DFT results

BaHfSe₃ (space group Amm2)
functional: SCAN
cell volume per atom: 28.1 Å3/atom

AlTi₂BiO₆ (space group I4mm)
functional: r²SCAN
enthalpy of formation: -2.65 eV atom⁻¹

Sc₅AlGaN₇ (space group R3m), -1% (0001) biaxial strain
functional: HSE06
computed minimum vertical band gap: 2.067 eV

ZrTiVN3 (space group P3m1), -1.5% biaxial strain in the (11-20) plane
functional: PBEsol
cell volume per atom: 9.7 Å3/atom